Computed values

Ba5As3 (C2/m) was studied in r2SCAN+rVV10, where its average volume per atom equals 37.4 A^3/atom.
Within r2SCAN meta-GGA, Ti2MoGe (P4/mmm, No. 123) is found to have a real permittivity ε′ at 633 nm of 8.3 and an Im(ε) at 633 nm of 31.
Within r2SCAN shifted to the HSE06 gap, RaReH9 (P6_3/mmc, No. 194) is found to have a refractive index for 589 nm light polarised normal to the c axis of 1.91 and an index of refraction along c at a wavelength of 589 nm of 1.96.
Within r2SCAN meta-GGA, CaLaAuSi3 (Fmmm, No. 69) is found to have an absolute value of eQV_zz/h at the lanthanum nucleus of 15.2 MHz and a highest La NQR frequency of 3.08 MHz.
Within r2SCAN+U, KAg2FeV2O8 (P-3, No. 147) is found to have a hole eff. mass (ab plane) of 3.7 m_e and a m_h* along c of 43 m_e.
CoAuZn6 (C2/m) was studied in r2SCAN meta-GGA, where its ΔE_f equals -0.04 eV atom⁻¹.
Within r2SCAN meta-GGA, Y2ScRu5B2 (P4/mbm) is found to have a bare plasma frequency ω_pl of 3.64 eV, a root-mean-square Fermi velocity of 2.95 ×10⁵ m/s, a ρ_0λ product of 13.5 ×10⁻¹⁶ Ω m², a minimum plasma frequency of 2.57 eV, a maximum Drude plasma frequency of 5.15 eV and a ρ × λ (best axis) of 7.68 ×10⁻¹⁶ Ω m².
Na2MnGeF6 (R3, No. 146) was studied in r2SCAN+U, where its d ln M/d ln V equals 0.00 and its B equals 47.1 GPa.
Within r2SCAN+U+rVV10, Rb4FeTeCl12 (P4/mmm, No. 123) is found to have an average volume per atom of 27.4 A^3/atom.
Within r2SCAN+U shifted to the HSE06 gap, Mg6ZnFeO8 (P4/mmm, No. 123) is found to have a photon energy at which the direct absorption coefficient reaches 1 μm⁻¹ of 4.73 eV, a calculated energy difference ΔE (absorption onset minus band gap) of 1.82 eV, a photon energy at which the direct absorption coefficient reaches 10 μm⁻¹ of 5.56 eV, a 589 nm absorption coefficient due to k-conserving transitions of 0.00 per μm and an ideal solar conversion efficiency of a 0.5 micron thick PV cell without phonon-assisted absorption of 0.0 %.
Within r2SCAN+rVV10 shifted to the HSE06 gap, Sr2CaBiP (P4/mmm, No. 123) is found to have a n(0) of 3.48, an electronic contribution to the dielectric constant of 12.1, an optical constant n at 589 nm of 3.57, a Δn(λ → ∞) of 0.284, an optical birefringence at 589 nm of 0.149 and a photon energy at which the direct absorption coefficient reaches 1 μm⁻¹ of 0.45 eV.
Li3Ca2PaSe6 (C2/m, No. 12) was studied in r2SCAN+SOC, where its valence-band spin-splitting energy equals 0.00 meV, its VB spin-splitting coefficient α equals 0.00 eV Å, its conduction-band spin splitting equals 0.00 meV and its spin-splitting parameter α of the conduction band equals 0.00 eV Å.
Within r2SCAN meta-GGA, MgInGaS4 (I-4, No. 82) is found to have an electron DOS effective mass of 0.29 m_e, a 300 K effective density of conduction-band states N_C of 3.8e+18 cm^-3, an energy difference between the first and second conduction bands of 0.98 eV, an effective mass of holes of 1.2 m_e, a valence band DOS mass of 3.7 m_e and an effective DOS N_v (T = 300 K) of 1.8e+20 cm^-3.
Within r2SCAN+U, Cu2CoSiO5 (C2/m, No. 12) is found to have a stiffness coefficient c44 of 46.7 GPa, a stiffness coefficient c55 of 55.3 GPa, a stiffness coefficient c66 of 42.6 GPa, a stiffness coefficient c15 of -42.4 GPa, a stiffness coefficient c25 of -1.3 GPa and a stiffness coefficient c35 of -45.0 GPa.
Mg2Co5NiB2 (P4/mbm, No. 127) was studied in r2SCAN meta-GGA, where its g(E_F) equals 0.55 per eV per atom.
roubaultite (Cu2U3O8(CO3)2(OH)2·4H2O) was studied in r2SCAN+rVV10, where its m_e* equals 27.00 m_e.